With r2SCAN-D4//ωB97X-D3(BJ), we obtain for the gas-phase ion-pair formation e⁻ + V(O)Me3 → VMe3⁺ (rearranged) + O⁻ + e⁻ (remark: not checked against measurements) a thermochemical threshold energy at 0 K of 12.37 eV. With PBE0-D3(BJ)//ωB97X-D3(BJ), we obtain for the dissociative attachment process e + YCl2Br → Cl + YClBr⁻ in the gas phase (remark: not checked against measurements) a thermochemical threshold energy at 0 K of 3.83 eV. Calculations on the gas-phase ion-pair formation e⁻ + SiH3(CH2tBu) → SiH2(CH2tBu)⁺ + H⁻ + e⁻ with B2GP-PLYP-D3(BJ)//ωB97X-D3(BJ) (remark: not checked against measurements) yield a thermochemical threshold energy at 0 K of 10.04 eV. With r2SCAN-D4//ωB97X-D3(BJ), we obtain for the gas-phase ion-pair formation e⁻ + Rh(CO)(NH3) → Rh(NH3)⁻ + CO⁺ + e⁻ (remark: not checked against measurements) a thermochemical threshold energy at 0 K of 16.48 eV. With PBE0-D3(BJ)//ωB97X-D3(BJ), we obtain for the gas-phase dissociative ionization e⁻ + ZnMe(SH) → Zn(SH) + CH3⁺ + 2 e⁻ (remark: not checked against measurements) a thermochemical threshold energy at 0 K of 13.02 eV. Calculations on the gas-phase DI channel e⁻ + VBr2 → 2e⁻ + VBr⁺ + Br with ωB97M-V//ωB97X-D3(BJ) (remark: not checked against measurements) yield a thermochemical threshold energy at 0 K of 11.36 eV. With CCSD(T)//ωB97X-D3(BJ), we obtain for the gas-phase dissociative electron attachment e⁻ + Co(MeCp) → Co⁻ + MeCp (remark: not checked against measurements) a thermochemical threshold energy at 0 K of 2.26 eV. With PBE0-D3(BJ)//ωB97X-D3(BJ), we obtain for the gas-phase dissociative electron attachment e⁻ + TiCl2(NMe2) → TiCl(NMe2)⁻ + Cl (remark: not checked against measurements; a ground state's spin is unsure) a thermochemical threshold energy at 0 K of 4.28 eV.